BEEF-vdW predicts that CuSnBiTe₃ in P2₁/m has a density of states within about 0.4 eV of the Fermi level of 0.246 states/eV per atom.
DFT-LDA gives Zr4Ti2NbBi in Amm2 a density of states within about 0.4 eV of the Fermi level of 1.229 states/eV per atom.
HSE06 hybrid DFT gives Pb substituting for In (site 3 of 3) in Au2In3Sb in P-4m2 (16.7% Pb) a density of states within about 0.4 eV of the Fermi level of 0.319 states/eV per atom.
AM05 gives neutral antisite calcium on the selenium sublattice (next to 3 Ca, 2 Sr and 1 Y) in SrCa₂YSe₄ in P2/m (simulation box of 32 atoms) a density of states within about 0.4 eV of the Fermi level of 0.417 states/eV per atom.
DFT (PBEsol) gives neutral antisite tantalum on the titanium sublattice in TiTaSb in I4/mmm (simulation box of 30 atoms) a density of states within about 0.4 eV of the Fermi level of 0.643 states/eV per atom.
HISS predicts that Nb₃SnS₆ in P6₃22 has a density of states within about 0.4 eV of the Fermi level of 0.256 states/eV per atom.
DFT (PBEsol) gives a palladium-on-platinum substitution in BaPt₂Zn₄ in P4₂/mnm (site fraction 1/8) a density of states within about 0.4 eV of the Fermi level of 0.298 states/eV per atom.
r2SCAN meta-GGA gives a neutral vacancy on the silicon sublattice (site 3 of 5) in MoSi₅C₆ in P3m1 (simulation box of 48 atoms) a density of states within about 0.4 eV of the Fermi level of 0.200 states/eV per atom.
HSE12s gives a copper-on-zinc substitution in Mg₆IrZn in I4/mmm (site fraction 1/9) a density of states within about 0.4 eV of the Fermi level of 0.263 states/eV per atom.
DFT (PBEsol) predicts that a carbon-on-nitrogen substitution (next to 3 Sc and 3 Zr) in Sc₅Zr₃N₈ in R-3m (site fraction 1/16) has a density of states within about 0.4 eV of the Fermi level of 0.185 states/eV per atom.
DFT (PBEsol) predicts that Pd₄MgAl₃ in Im-3m has a density of states within about 0.4 eV of the Fermi level of 0.352 states/eV per atom, a shear modulus (Hill average) of 47.11 GPa, a Young's modulus (Hill average) of 128.3 GPa, a highest zone-centre vibration of the computed cell of 321.4 cm⁻¹, a Poisson's ratio (Hill average) of 0.361 and a longitudinal speed of sound in a polycrystal of 5.322 km/s.
r2SCAN meta-GGA predicts that a magnesium-on-lithium substitution in LiCaSi₂ in Pnma (12.5% Mg doping) has a density of states within about 0.4 eV of the Fermi level of 0.251 states/eV per atom.
HSE12s predicts that CaMgAg2Au3 in C2 has a density of states within about 0.4 eV of the Fermi level of 0.292 states/eV per atom and an energy of mixing from CaMgAg5 and CaMgAu5 in the I-4m2 structure of -40.23 meV/atom.
SCAN+rVV10 predicts that Ti₄C₃As in C2/m has a density of states within about 0.4 eV of the Fermi level of 0.339 states/eV per atom.
DFT (PBEsol) predicts that an indium-on-tin substitution in RhSn₂ in I4/mcm (site fraction 1/16) has a density of states within about 0.4 eV of the Fermi level of 0.394 states/eV per atom.
HSE06 hybrid DFT predicts that a lithium-on-zinc substitution in BaZn₂Bi₂ in P-3m1 (site fraction 1/12) has a density of states within about 0.4 eV of the Fermi level of 0.192 states/eV per atom.
HSE06 hybrid DFT gives a neutral Mg vacancy in MgLa2InN in P4/mmm (30-atom cell) a density of states within about 0.4 eV of the Fermi level of 0.392 states/eV per atom.
DFT-LDA predicts that Nb₇Ir₆ in R-3m has a density of states within about 0.4 eV of the Fermi level of 0.867 states/eV per atom.
MS-PBEl gives SrMg₅Sn₂O in Cm a density of states within about 0.4 eV of the Fermi level of 0.283 states/eV per atom.
LAK predicts that an aluminum-on-tantalum substitution in AlB2-type tantalum diboride (25% Al doping) has a density of states within about 0.4 eV of the Fermi level of 0.254 states/eV per atom.
r²SCAN+SOC gives a germanium-on-gallium substitution (next to 1 Ga and 3 Pt) in Y₃PtGa₃ in P-1 (site fraction 1/12) a density of states within about 0.4 eV of the Fermi level of 0.542 states/eV per atom.
HSE06 hybrid DFT gives a ruthenium-on-iridium substitution in IrSn in P-3m1 (site fraction 1/18) a density of states within about 0.4 eV of the Fermi level of 0.313 states/eV per atom.
r2SCAN meta-GGA predicts that Sc₄Rh₇Ge₆ in Im-3m has a density of states within about 0.4 eV of the Fermi level of 0.411 states/eV per atom.
EV93 gives Pd₂Ni in P-1 a density of states within about 0.4 eV of the Fermi level of 1.409 states/eV per atom, a spin polarisation near the Fermi level of -55.90 % and a largest spin moment on one atom of 0.908 μB.
TM predicts that TaSn₃S₇Se in P3m1 has a density of states within about 0.4 eV of the Fermi level of 0.188 states/eV per atom.
optB88-vdW gives neutral antisite nickel on the chromium sublattice in Ag₂NiCr₂Se₆ in C2/m (simulation box of 33 atoms) a density of states within about 0.4 eV of the Fermi level of 0.391 states/eV per atom, a spin polarisation near the Fermi level of 2.67 %, a net spin moment of the cell of 2.886 μB and a largest spin moment on one atom of 2.870 μB.
EV93 predicts that TaNbCN in P3m1 has a density of states within about 0.4 eV of the Fermi level of 0.377 states/eV per atom.
r2SCAN meta-GGA predicts that Sn₃Ge₂Si₇ in Cm has a density of states within about 0.4 eV of the Fermi level of 0.078 states/eV per atom.
HSE06 hybrid DFT predicts that neutral antisite tantalum on the titanium sublattice (site 1 of 2) in Ti₃Ta₂NbRu₆ in I4/mmm (simulation box of 24 atoms) has a density of states within about 0.4 eV of the Fermi level of 0.812 states/eV per atom.
rVV10 predicts that a rhodium-on-platinum substitution in PtSSe in R-3m (site fraction 1/8) has a density of states within about 0.4 eV of the Fermi level of 0.202 states/eV per atom.
r²SCAN+SOC predicts that a neutral Ag-on-Cu antisite (next to 12 Cu) in Ag4Cu3 in R-3m (28-atom cell) has a density of states within about 0.4 eV of the Fermi level of 0.262 states/eV per atom.
r²SCAN+SOC gives YSc2Hf3Ir6 in Immm a density of states within about 0.4 eV of the Fermi level of 0.521 states/eV per atom and an energy of mixing from ScHfIr2 and YHfIr2 in the I4/mmm structure of 4.689 meV/atom.